Calculations on the gas-phase dissociative electron attachment e⁻ + InCpMe2 → InMe2 + Cp⁻ with CCSD(T)//ωB97X-D3(BJ) (remark: not checked against measurements) yield a thermochemical threshold at 0 K of 0.85 eV.
With ωB97M-V//ωB97X-D3(BJ), we obtain for the gas-phase ion-pair formation e⁻ + WO(NMe2)2 → WO(NMe2)⁻ + NMe2⁺ (rearranged) + e⁻ (remark: not checked against measurements; a ground state's spin is unsure) a thermochemical threshold at 0 K of 8.71 eV.
With CCSD(T)//ωB97X-D3(BJ), we obtain for the gas-phase dissociative ionization e⁻ + GeMe(OMe)2 → Ge(OMe)2 + CH3⁺ + 2 e⁻ (remark: not checked against measurements) a thermochemical threshold at 0 K of 10.76 eV.
Calculations on the gas-phase dissociative ionization e⁻ + C2F5CH2OH → CF3CF2CHOH + H⁺ + 2 e⁻ (parent molecule: 2,2,3,3,3-pentafluoro-1-propanol) with CCSD(T)//ωB97X-D3(BJ) yield a thermochemical threshold at 0 K of 17.66 eV.
With CCSD(T)//ωB97X-D3(BJ), we obtain for the gas-phase dissociative ionization e⁻ + Ga(MeCp)Me → Ga(MeCp)⁺ + CH3 + 2 e⁻ (remark: not checked against measurements) a thermochemical threshold at 0 K of 8.26 eV.
Calculations on the gas-phase ion-pair formation e⁻ + AsH(OiPr)2 → AsH(OiPr)⁻ + OiPr⁺ (rearranged) + e⁻ with PBE0-D3(BJ)//ωB97X-D3(BJ) (remark: not checked against measurements) yield a thermochemical threshold at 0 K of 7.67 eV.
Calculations on the gas-phase ion-pair formation e⁻ + MnCp(CO)(PF3) → MnCp(PF3)⁻ + CO⁺ + e⁻ with ωB97M-V//ωB97X-D3(BJ) (remark: not checked against measurements; a ground state's spin is unsure; spin-contaminated) yield a thermochemical threshold at 0 K of 14.39 eV.